Simulation summary

r²SCAN predicts that Zn at the (10-11)[1-210] symmetric tilt grain boundary of hcp Ru (Γ = 1/0.66 atoms/nm²) (remark: not checked against measurements) has a free-surface segregation energy, ΔE_seg^FS, relative to substitutional solute in bulk Ru, for the lowest-energy site on either fracture surface (negative = segregation favored) of -1.47 eV.

r²SCAN gives Co segregant at the Ti-terminated Ru(0001)/TiN(111) coincidence interface (solute coverage 1 atom per 1.01 nm², 16:13 coincidence cell, 13.9° rotation, TiN strained 0.3% and 0.3%) (remark: not checked against measurements; an idealized interface, with no sites tried inside the TiN; the conductor would break within itself first) a ΔE_seg^s, bulk Ru substitutional site → TiN fracture surface (negative if segregation is favored) of 0.08 eV.

r²SCAN predicts that P at the coincidence interface of Ru(0001) with Ta-terminated WC-type TaN(0001) (one solute atom per 1.01 nm², matched at 16:13 surface cells, rotated by 13.9°, TaN strained by 2.2% and 2.2%) (remark: not checked against measurements; an idealized interface, with no sites tried inside the TaN; the host has moments that may be an artifact; the conductor would break within itself first) has a free-surface segregation energy of a solute from a substitutional site in bulk Ru to the Ru fracture surface (negative if bound) of -2.67 eV.

r²SCAN gives Ti at the coincidence interface of Ru(0001) with β-Si3N4(0001) (solute coverage 1 atom per 1.58 nm², 25:3 coincidence cell, 30° rotation, Si3N4 strained 2.6% and 2.6%) (remark: not checked against measurements; an idealized interface, with no sites tried inside the Si3N4) a free-surface segregation energy of a solute from a substitutional site in bulk Ru to the Ru fracture surface (negative if bound) of -0.58 eV.

r²SCAN predicts that Ti at the Ru(0001)/N-terminated wurtzite AlN(000-1) coincidence interface (solute coverage 1 atom per 0.76 nm², 4:3 coincidence cell, 30° rotation, AlN strained 0.5% and 0.5%) (remark: not checked against measurements; an idealized interface, with no sites tried inside the AlN; includes a transfer of charge that parted faces wouldn't have) has a ΔE_seg^s, bulk Ru substitutional site → AlN fracture surface (negative if segregation is favored) of -4.15 eV.

r²SCAN predicts that W at the coincidence interface of Ru(0001) with Al-terminated α-Al2O3(0001) (solute coverage 1 atom per 0.76 nm², 3:1 coincidence cell, 30° rotation, Al2O3 strained -1.6% and -1.6%) (remark: not checked against measurements; an idealized interface, with no sites tried inside the Al2O3; the cell's two interfaces act on each other across the thin layer) has a free-surface segregation energy of a solute from a substitutional site in bulk Ru to the Ru fracture surface (negative if bound) of -0.36 eV.

r²SCAN predicts that manganese at the coincidence-lattice interface between Ru(0001) and the Si-terminated (111) face of cubic 3C-SiC (solute coverage 1 atom per 0.76 nm², 4:3 coincidence cell, 30° rotation, SiC strained 1.4% and 1.4%) (remark: not checked against measurements; an idealized interface, with no sites tried inside the SiC) has a free-surface segregation energy of a solute from a substitutional site in bulk Ru to the Ru fracture surface (negative if bound) of -0.67 eV.